DFT results

crystal, symmetry, case, theory, remark, common logarithm of the equilibrium Cl-to-host atom ratio in solid solution at 100 °C, common logarithm of the equilibrium Cl-to-host atom ratio in solid solution at 400 °C, common logarithm of the equilibrium Cl-to-host atom ratio in solid solution at 800 °C
TaB2, P6/mmm, "interstitial Cl, under 1 bar each of HCl and H2, if no compound forms", PBEsol on rescaled r2SCAN geometries, "not checked against measurements; the real crystal is probably full of vacancies, unlike this ideal one; the small cell strains the interstitial, raising its energy", -166.6, -94.9, -61.5